First-principles data

Pt₄Cu₃ (space group R3, No. 146), point defect Au_Pt (site 1 of 2), substitution level 1/16 by WC (remark: doubtful: it includes the strain energy of another functional's geometry) -> ΔE_sub 0.33 eV
Ni7In3 (space group C2/m), (100) surface, 6.5 Å film by PBEsol+DMFT -> largest screened d-shell local moment in the paramagnetic phase 0.385 μB, maximum instantaneous local moment of a d shell 1.003 μB, mass enhancement m*/m 2.100
4H-germanium, point defect Pd_Ge (site 2 of 2), substitution level 1/32 by DFT (LDA) (remark: doubtful: it includes the strain energy of another functional's geometry) -> ΔE_sub 0.46 eV
MgAg₂SiS₄ (space group I-42m, No. 121) by MS0 -> electron band mass 0.26 m0